Within DFT (PBEsol), diamond cubic tin (+3% biaxial strain parallel to (001)) is found to have an average DOS within approximately ±0.2 eV of the Fermi level of 0.098 states/eV per atom, a strain energy of 10.68 meV/atom and a ⟨σ∥⟩ (tension positive) of 1.602 GPa.
Within DFT (PBEsol), rhombohedral HfMoVC2 (R3m) is found to have an average DOS within approximately ±0.2 eV of the Fermi level of 0.313 states/eV per atom, a G_VRH of 140.9 GPa, a polycrystalline Young's modulus (Hill) of 353.5 GPa, a C11 of 448.3 GPa, a C12 of 111.3 GPa and a C13 of 146.6 GPa.
γ-molybdenum monocarbide (P-6m2) was studied in DFT-LDA, where its average DOS within approximately ±0.2 eV of the Fermi level equals 0.209 states/eV per atom and its Fermi-surface average of vF equals 5.778 10⁵ m/s.
Within AM05, AuCu3-type LaPd3 (-3.6% biaxial strain parallel to (001)) is found to have an average DOS within approximately ±0.2 eV of the Fermi level of 0.264 states/eV per atom, a Fermi-surface average of vF of 6.939 10⁵ m/s, a strain energy of 28.56 meV/atom and a ⟨σ∥⟩ (tension positive) of -8.062 GPa.
Within DFT (r2SCAN), CsCl-type TiRu is found to have an average DOS within approximately ±0.2 eV of the Fermi level of 0.224 states/eV per atom and a Fermi-surface average of vF of 7.492 10⁵ m/s.
B2 cobalt aluminide was studied in RPBE, where its average DOS within approximately ±0.2 eV of the Fermi level equals 0.446 states/eV per atom, its Fermi-surface average of vF equals 2.762 10⁵ m/s, its orientationally averaged unscreened plasma frequency equals 3.893 eV and its direction-averaged ρλ equals 17.47 10⁻¹⁶ Ω m².
Within revPBE, zinc blende SnGe is found to have an average DOS within approximately ±0.2 eV of the Fermi level of 0.027 states/eV per atom.
Within DFT (PBE), YNi2B2C (I4/mmm) is found to have an average DOS within approximately ±0.2 eV of the Fermi level of 0.464 states/eV per atom.
D022 TaGa3 was studied in DFT (PBE), where its average DOS within approximately ±0.2 eV of the Fermi level equals 0.189 states/eV per atom.
cubic Mo3Cu (Pm-3m) was studied in DFT (PBEsol), where its average DOS within approximately ±0.2 eV of the Fermi level equals 0.575 states/eV per atom, its Fermi-surface average of vF equals 6.251 10⁵ m/s, its orientationally averaged unscreened plasma frequency equals 6.932 eV and its direction-averaged ρλ equals 7.235 10⁻¹⁶ Ω m².
germanium (at a pressure of 0.5 GPa) was studied in GFN1-xTB (tight binding), where its average DOS within approximately ±0.2 eV of the Fermi level equals 0.024 states/eV per atom.
Within DFT (PBEsol), α-zirconium (uniaxially strained by -1.2% along [11-20]) is found to have an average DOS within approximately ±0.2 eV of the Fermi level of 1.036 states/eV per atom, an orientationally averaged unscreened plasma frequency of 4.190 eV, a direction-averaged ρλ of 12.22 10⁻¹⁶ Ω m², a strain energy of 0.951 meV/atom and a uniaxial tensile stress (negative in compression) of -1.143 GPa.
ScCuSn (F-43m) was studied in DFT (r2SCAN), where its average DOS within approximately ±0.2 eV of the Fermi level equals 0.141 states/eV per atom.
tetragonal Co2ZrSi2 (I4/mmm) (at a pressure of 20 GPa) was studied in DFT-LDA, where its average DOS within approximately ±0.2 eV of the Fermi level equals 0.426 states/eV per atom.
γ-CuTi-type ZrAg (uniaxially strained by +2.4% along [110]) was studied in DFT (r2SCAN), where its average DOS within approximately ±0.2 eV of the Fermi level equals 0.544 states/eV per atom, its Fermi-surface average of vF equals 4.750 10⁵ m/s, its orientationally averaged unscreened plasma frequency equals 4.362 eV, its direction-averaged ρλ equals 13.88 10⁻¹⁶ Ω m², its strain energy equals 4.871 meV/atom and its uniaxial tensile stress (negative in compression) equals 3.222 GPa.
When Rb (Im-3m) at ambient pressure is measured, the plasma energy is 3.65 eV (from optical plasma edge, core polarisation neglected). Within AM05, bcc rubidium (at a pressure of 6 GPa) is found to have an average DOS within approximately ±0.2 eV of the Fermi level of 0.928 states/eV per atom, a Fermi-surface average of vF of 5.560 10⁵ m/s, an orientationally averaged unscreened plasma frequency of 4.161 eV and a direction-averaged ρλ of 16.62 10⁻¹⁶ Ω m².